{"compound": "GeSe2", "space_group": "C2/m", "system": "I substituting for Se, 1 in 24", "method": "DFT (LDA)", "remark": "doubtful", "net spin moment of the cell [μB]": 0.000, "largest spin moment on one atom [μB]": 0.000}
{"compound": "tungsten titanium molybdenum telluride (W2TiMoTe8)", "space_group": "P1", "system": "substitutional Bi on the Mo site, substituted fraction x = 1/4", "method": "rev-vdW-DF2", "density of states within about 0.4 eV of the Fermi level [states/eV per atom]": 0.453}
{"compound": "NbRuCoAg", "space_group": "Pmmm", "system": "Pt substituting for Ru, 25% Pt", "method": "PBEsol+DMFT", "largest lasting moment of a d shell in the paramagnet [μB]": 0.400, "largest instantaneous moment of a d shell [μB]": 1.732}
{"compound": "Hf6GeAs2", "space_group": "P31m", "system": "neutral interstitial O, cell size N_atoms = 27", "method": "mBEEF", "density of states within about 0.4 eV of the Fermi level [states/eV per atom]": 0.448}
{"compound": "Y4CS3", "space_group": "I4/mmm", "system": "substitutional P on the S site (site 1 of 2), substituted fraction x = 1/12", "method": "DFT-PBEsol", "density of states within about 0.4 eV of the Fermi level [states/eV per atom]": 0.273}
{"compound": "rubidium silver cobalt chloride (Rb2AgCoCl6)", "space_group": "P-3m1", "system": "(10-10) facet, slab thickness = 11.8 Å", "method": "hybrid DFT (HSE06)", "surface energy [J/m²]": 0.10}
{"compound": "YAlGe", "space_group": "I4/mmm", "method": "hybrid DFT (HSE06)", "density of states within about 0.4 eV of the Fermi level [states/eV per atom]": 0.354}
{"compound": "FeIn2Se4", "space_group": "I-42m", "method": "hybrid DFT (HSE06)", "largest spin moment on one atom [μB]": 3.557}
{"compound": "mercury oxide (HgO)", "space_group": "C2/c", "system": "neutral O-site vacancy, 36-atom supercell, Hg-rich conditions", "method": "rVV10", "formation energy [eV]": 0.48}
{"compound": "yttrium titanium nitride (Y5TiN6)", "space_group": "C2/m", "system": "(010) facet, slab thickness = 15.1 Å", "method": "DFT (r2SCAN)", "mean distance to the nearest neighbour [Å]": 2.247, "distance between the film's outermost nuclei [Å]": 13.46, "shortest distance between two atoms [Å]": 1.914}
{"compound": "ordered Ba1.5Sr0.5Sb2O7", "space_group": "Amm2", "method": "MACE-MPA-0 (machine-learned potential)", "volume [Å³ per atom]": 15.6}
{"compound": "Fe-Pt-Pd-Ni compound Fe5PtPd2Ni2", "space_group": "P4mm", "method": "PBEsol+DMFT", "largest lasting moment of a d shell in the paramagnet [μB]": 2.645, "largest instantaneous moment of a d shell [μB]": 2.830}
{"compound": "L12 Fe3Ge", "system": "substitutional Ni on the Ge site, substituted fraction x = 1/8", "method": "SOGGA", "remark": "doubtful: it includes the strain energy of another functional's geometry", "substitution energy [eV]": 0.07}
{"compound": "Sc3SeS2", "space_group": "Immm", "method": "DFT-PBEsol", "density of states within about 0.4 eV of the Fermi level [states/eV per atom]": 0.537}
{"compound": "BaSO4", "space_group": "Pnma", "system": "(100) surface, 8.8 Å film", "method": "vdW-DF3-opt1", "ionization potential [eV]": 6.10}
{"compound": "ordered YAs0.2Sb0.8", "space_group": "I4/mmm", "system": "(100) facet, slab thickness = 4.3 Å", "method": "hybrid DFT (HSE06)", "remark": "doubtful: it includes the strain energy of another functional's geometry", "surface energy [J/m²]": 0.94}
{"compound": "Tl2Pb2Se3", "space_group": "C2/m", "system": "(110) surface, 12.4 Å film", "method": "hybrid DFT (HSE06)", "calculated band gap [eV]": 1.54}
{"compound": "Fe-Ir-Al compound FeIr4Al3", "space_group": "P4/mmm", "system": "neutral Fe-on-Al antisite (site 3 of 3), vs. pure elements, 32 atoms/cell", "method": "DFT (r2SCAN)", "formation energy [eV]": 1.70}
{"compound": "vanadium oxide (V2O5)", "space_group": "P21/c", "system": "two-dimensional (2D) nanosheet, 2 ML", "method": "rVV10", "mean electron effective mass [electron masses]": 1.03}
{"compound": "rhodium zinc germanide (Rh2ZnGe)", "space_group": "Fm-3m", "system": "(110) facet, slab thickness = 6.3 Å", "method": "hybrid DFT (HSE06)", "work function [eV]": 4.61}
{"compound": "CaGeP2O8", "space_group": "C2/c", "method": "hybrid DFT (HSE06)", "calculated widest gap near the Fermi level [eV]": 6.433, "calculated gap between filled and empty levels [eV]": 6.433}
{"compound": "MgNiSi", "space_group": "P4/nmm", "system": "(100) surface, 7.7 Å film", "method": "MVS", "work function [eV]": 4.40}
{"compound": "scandium gold oxide (ScAu3O6)", "space_group": "P-1", "system": "substitutional Pb on the Au site (site 2 of 3), 4.76% Pb-doped", "method": "GAM", "net spin moment of the cell [μB]": 1, "largest spin moment on one atom [μB]": 0.202}
{"compound": "tetragonal scheelite BiVO4", "system": "substitutional Pt on the vanadium site, substituted fraction x = 1/4", "method": "DFT (r2SCAN)", "lattice constant a [Å]": 5.177, "lattice constant c [Å]": 11.54, "mean distance from the doped site to its 4 nearest neighbours [Å]": 1.894, "change in volume per atom [%]": 1.517}